First-principles data

BaPt (Cmcm) / DFT-r2SCAN / σ_abs/V for a small spherical nanoparticle in water at λ = 400–700 nm 13 μm²/μm³ / σ_abs/V for a small spherical nanoparticle in water at λ = 700–1350 nm 4.0 μm²/μm³
TbMgNi (Cmcm) / DFT-r2SCAN / reflectivity at 450 nm 60 % / reflectivity at 550 nm 63 % / reflectivity at 633 nm 65 % / reflectivity at 650 nm 65 %
RbLaMgBr6 (P-31c) / r²SCAN+rVV10 / magnitude of the La quadrupole coupling constant 16.4 MHz / highest pure quadrupole resonance frequency of lanthanum 3.52 MHz / electric field gradient (EFG) V_zz at magnesium nuclei -0.168 ×10²¹ V/m² / EFG asymmetry parameter η at the Mg site 0.00 / magnitude of the Mg quadrupole coupling constant 0.810 MHz / highest pure quadrupole resonance frequency of magnesium 0.243 MHz
V6ZnGa (Amm2) / DFT-r2SCAN / formation energy -0.1 eV/atom